{"compound": "overall reaction Mo(C6H6)2(g) + 4 SiH2I2(g) = MoSi2(s) + 2 C6H6(g) + 2 SiI4(g) + 4 H2(g)", "method": "ωB97M(2) with measured sublimation enthalpies and rev-vdW-DF2's formation energy of the solid", "remark": "the same calculation in ωB97M-V missed its lab check", "ΔH_rxn(298 K) [eV]": -3.03}
{"compound": "reaction Cu(hfac)(vtms)(g) + 1/2 N2H4(g) → Cu(s) + Hhfac(g) + vtms(g) + 1/2 NHNH(g)", "system": "Hhfac: hexafluoroacetylacetone (enol), hfac: hexafluoroacetylacetonate, vtms: vinyltrimethylsilane, SiC5H12", "method": "ωB97M(2) with measured sublimation enthalpies", "remark": "the same calculation in ωB97M-V missed its lab check", "ΔH_rxn(298 K) [eV]": 0.96}
{"compound": "MoCl4/BH3 process for Mo, MoCl4(g) + 2 BH3(g) → Mo(s) + 2 BHCl2(g) + 2 H2(g)", "method": "CCSD(T) with measured sublimation enthalpies", "ΔH_rxn(298 K) [eV]": -3.96}
{"compound": "reaction 2 NiCp(NO)(g) + 3/2 [AlCl3]2(g) + 15/2 H2(g) → Ni2Al3(s) + 2 CpH(g) + N2(g) + 9 HCl(g) + 2 H2O(g)", "method": "ωB97M(2) with measured sublimation enthalpies and rev-vdW-DF2's formation energy of the solid", "remark": "the same calculation in ωB97M-V missed its lab check", "ΔH_rxn(298 K) [eV]": 3.89}
{"compound": "reaction Ni(acac)2(g) + 13/11 SiH4(g) → Ni(s) + 13/11 SiH3OC(CH3)(CHC(CH3)(O))(g) + 4/11 CH3C(CH2)OH(g) + 13/11 C2H4(g) + 7/11 CO2(g)", "system": "acac: acetylacetonate", "method": "ωB97M-V with measured sublimation enthalpies", "remark": "this method missed its lab check", "ΔH_rxn(298 K) [eV]": -0.22}
{"compound": "reaction TiCpCl3(g) + 1/2 H2(g) + 7/2 SiH4(g) → TiSi2(s) + 3/2 SiCl2(g) + 5 CH4(g)", "method": "ωB97M-V with measured sublimation enthalpies and rev-vdW-DF2's formation energy of the solid", "remark": "this method missed its lab check", "ΔH_rxn(298 K) [eV]": -3.77}
{"compound": "reaction Co(CH2CHCH2)(CO)3(g) + 3 H2O2(g) → Co(cr) + 3 CO2(g) + 3 CO(g) + 11/2 H2(g)", "method": "ωB97M(2) with measured sublimation enthalpies", "remark": "the same calculation in ωB97M-V missed its lab check", "ΔH_rxn(298 K) [eV]": -4.93}
{"compound": "net deposition reaction W(CH3)6 (g) + 8⁄3 Si3H8 (g) -> WSi2 (s) + 6 SiH3CH3 (g) + 5⁄3 H2 (g)", "method": "CCSD(T) with measured sublimation enthalpies and rev-vdW-DF2's formation energy of the solid", "ΔH_rxn(298 K) [eV]": -8.46}